{"compound": "4-methylamino-3-penten-2-one adsorbed on α-cristobalite SiO2(101) with 4.9 single silanols per nm²", "system": "coverage 0.61 per nm², intact", "method": "rev-vdW-DF2//r²SCAN+rVV10", "remark": "the same calculation in r2SCAN+rVV10 missed its lab check", "binding energy to the surface (negative if bound) [eV]": -1.13}